Computed values

When the reaction Zn-O-H* + ZrCl4 → Zn-O-ZrCl3* + HCl (next cycle's ligand exchange; following O-H* + ZnMe2 → O-ZnMe* + CH4 and then O-ZnMe* + H2O → O-Zn(OH)* + CH4; the grafted Zn is bonded to one O and one OH of the surface) on (101) surface of α-cristobalite SiO2 with 4.9 Q³ silanols per nm² (computational cell spanning 1.63 nm^2) is calculated with HSE06-D3(BJ)//r2SCAN+rVV10 with a ωB97M-V cluster correction (remark: r2SCAN+rVV10 missed its lab check on barriers), the activation barrier (from the adsorbed state) is 1.41 eV, the transition-state energy (relative to the separated reactants) is -0.73 eV, the reverse barrier (from the adsorbed products) is 0.33 eV and the overall barrier (largest rise from any state to a later one, desorption included) is 1.50 eV.
We ran r2SCAN+rVV10 on the reaction Si-H* + SiH3(NiPr2) → Si-SiH3* + HNiPr2 (ligand exchange on a hydrogen-ended surface) on Si(110) with one H atom bonded to every first-layer Si atom (1.25 nm² simulation cell) (remark: not checked against measurements) and found that its activation barrier (from the adsorbed state) is 1.08 eV, its transition-state energy (relative to the separated reactants) is 0.64 eV, its reverse barrier (from the adsorbed products) is 0.86 eV and its overall barrier (largest rise from any state to a later one, desorption included) is 1.08 eV.